r2SCAN meta-GGA run on La3WO6Cl3 (P63/m) finished: electric field gradient Vzz at O = 3.69 ×10²¹ V/m², quadrupole asymmetry parameter for oxygen = 0.85, magnitude of CQ(O) = 2.28 MHz, highest O NQR frequency = 0.619 MHz, electric field gradient Vzz at Cl = -3.32 ×10²¹ V/m², quadrupole asymmetry parameter for chlorine = 0.50
r2SCAN meta-GGA run on YRhAu2 (I-4m2) finished: interband ε2 at 0.5 eV = 3.9, interband ε2 at 0.75 eV = 13, interband ε2 at 1 eV = 17, interband ε2 at 1.25 eV = 20, interband ε2 at 1.5 eV = 26, interband ε2 at 2 eV = 26